Calculated properties

Au1 Ba1 Se2 Te1 Y1 (Cmcm) by r²SCAN+rVV10 -> V/N 28.8 Å³ per atom
Au3 Cu6 Ge1 (P2<sub>1</sub>/m) by r²SCAN -> V/N 13.8 Å³ per atom
B4 Ho1 Mn1 (Pbam) by r²SCAN -> V/N 9.6 Å³ per atom
RbCu2MnCl8 (P-1) by r²SCAN+U+rVV10 -> V/N 24.5 Å³ per atom
C1 Ca2 Co2 Ge1 (Immm) by r²SCAN -> V/N 17.5 Å³ per atom
CsLaCuF6 (Imma) by r²SCAN+U -> V/N 17.6 Å³ per atom
Ca4PuTe5 (I4/mmm) by r²SCAN+rVV10 -> V/N 31.9 Å³ per atom
Ni1 O6 Pb2 Pd1 (R3) by r²SCAN+U -> V/N 12.4 Å³ per atom
K2NaHgCl5 (Cmc21) by r²SCAN+rVV10 -> V/N 26.8 Å³ per atom
Mn7 O14 Si3 (P2<sub>1</sub>) by r²SCAN+U -> V/N 11.5 Å³ per atom
Cs6HBr5 (C2/m) by r²SCAN+rVV10 -> V/N 44.8 Å³ per atom
F6 H1 Sb1 (C2/m) by r²SCAN+rVV10 -> V/N 12.7 Å³ per atom
Ir1 Rh2 Zn1 (Cm) by r²SCAN -> V/N 13.8 Å³ per atom
RuIrSb6 (C2/m) by r²SCAN+rVV10 -> V/N 25.1 Å³ per atom
K2 S6 Sc2 Te1 (C2/m) by r²SCAN+rVV10 -> V/N 25.2 Å³ per atom
C3 In3 Ti4 V2 (C2/c) by r²SCAN -> V/N 14.4 Å³ per atom
Ga1 Zn5 (P-62m) by r²SCAN -> V/N 15.4 Å³ per atom
La3 Pt4 Sc7 (C2/m) by r²SCAN -> V/N 23.5 Å³ per atom
Ge1 Si1 Ta1 (P3<sub>2</sub>12) by r²SCAN -> V/N 15.2 Å³ per atom
Br2 I1 O1 U1 (C2/m) by r²SCAN+rVV10 -> V/N 30.4 Å³ per atom
Nb1 Pt3 Ti2 (Imma) by r²SCAN -> V/N 15.6 Å³ per atom
F6 Ga1 Nb1 (P312) by r²SCAN -> V/N 17.7 Å³ per atom
Ba1 La2 N4 V1 (Cmcm) by r²SCAN -> V/N 17.8 Å³ per atom
Pd3 Sc1 Zr1 (C2/m) by r²SCAN -> V/N 17.4 Å³ per atom
Cl6 Li1 Pu1 Sn1 (P-31c) by r²SCAN+U -> V/N 27.4 Å³ per atom
Cs4NaPa3Se8 (R-3m) by r²SCAN+rVV10 -> V/N 33.4 Å³ per atom
Fe2 Hf8 Pt1 (C2/m) by r²SCAN -> V/N 19.4 Å³ per atom
Am2 Nb1 O6 Sc1 (P2<sub>1</sub>/c) by r²SCAN -> V/N 13.0 Å³ per atom
Pd12ZnAl3 (P4/mmm) by r²SCAN -> V/N 14.5 Å³ per atom
Tb4Bi3 (I-43d) by r²SCAN+rVV10 -> V/N 29.2 Å³ per atom
Cs1 Lu1 O7 P2 (P2<sub>1</sub>/c) by r²SCAN -> V/N 16.3 Å³ per atom
Ca1 Pt2 Ti1 Zn1 (I-4m2) by r²SCAN -> V/N 19.1 Å³ per atom